Calculated properties

InSnSb (space group P3m1, #156) (-0.75% uniaxial strain along [0001]) was studied in HSE06 (remark: without LO-TO splitting), where its highest phonon wavenumber at q = 0 (without LO–TO splitting) equals 128 1/cm.

HfTi2V6Mn3 (space group Immm, #71) was studied in PET-OMat-S (machine-learned potential) (remark: without LO-TO splitting), where its highest phonon wavenumber at q = 0 (without LO–TO splitting) equals 307 1/cm.